the gas-phase dissociative electron attachment e⁻ + Sn(tBu)(NMe2)2 → Sn(NMe2)2⁻ + tBu
functional: ωB97M-V//ωB97X-D3(BJ)
remark: not checked against measurements
0 K thermochemical threshold energy: 0.12 eV

gas-phase dissociative ionization e⁻ + Rh(acac)(CO) → Rh(acac)⁺ + CO + 2 e⁻, acac: acetylacetonato
functional: PBE0-D3(BJ)//ωB97X-D3(BJ)
remark: not checked against measurements
0 K thermochemical threshold energy: 9.22 eV

Ir(CO)3 + Br⁻ channel of DEA to gaseous IrBr(CO)3
functional: r2SCAN-D4//ωB97X-D3(BJ)
remark: not checked against measurements
0 K thermochemical threshold energy: 0.13 eV

gas-phase dissociative ionization e⁻ + GeH2MeCl → GeH2Cl⁺ + CH3 + 2 e⁻
functional: B2GP-PLYP-D3(BJ)//ωB97X-D3(BJ)
remark: not checked against measurements
0 K thermochemical threshold energy: 11.29 eV

the gas-phase dissociative electron attachment e⁻ + GaH2(NHtBu) → GaH(NHtBu) + H⁻
functional: CCSD(T)//ωB97X-D3(BJ)
remark: not checked against measurements
0 K thermochemical threshold energy: 2.77 eV

ionizing collision of an electron with a free NClBr molecule producing NCl + Br⁺ + 2e
functional: B2GP-PLYP-D3(BJ)//ωB97X-D3(BJ)
remark: not checked against measurements
0 K thermochemical threshold energy: 13.03 eV

the gas-phase dissociative electron attachment e⁻ + GeCl3(OSiH3) → GeCl2(OSiH3)⁻ + Cl
functional: ωB97M-V//ωB97X-D3(BJ)
remark: not checked against measurements
0 K thermochemical threshold energy: 0.08 eV

the gas-phase ion-pair formation e⁻ + Mo(C2Me2)(CO)4 → Mo(C2Me2)(CO)3⁻ + CO⁺ + e⁻, C2Me2: 2-butyne
functional: PBE0-D3(BJ)//ωB97X-D3(BJ)
remark: not checked against measurements
0 K thermochemical threshold energy: 13.96 eV

gas-phase dissociative ionization e⁻ + ZnMeCl → ZnCl⁺ + CH3 + 2 e⁻
functional: r2SCAN-D4//ωB97X-D3(BJ)
remark: not checked against measurements
0 K thermochemical threshold energy: 12.14 eV

the gas-phase dissociative electron attachment e⁻ + CH2CHO → C2H3 + O⁻, parent molecule: vinoxy radical
functional: PBE0-D3(BJ)//ωB97X-D3(BJ)
remark: not checked against measurements
0 K thermochemical threshold energy: 4.14 eV

the gas-phase ion-pair formation e⁻ + CH2I2 → CH2I⁺ + I⁻ + e⁻
functional: CCSD(T)//ωB97X-D3(BJ)
remark: not checked against measurements
0 K thermochemical threshold energy: 7.42 eV

gas-phase ion-pair formation e⁻ + Co(MeCp)(CO) → Co(CO)⁺ + MeCp⁻ + e⁻
functional: r2SCAN-D4//ωB97X-D3(BJ)
remark: not checked against measurements
0 K thermochemical threshold energy: 9.56 eV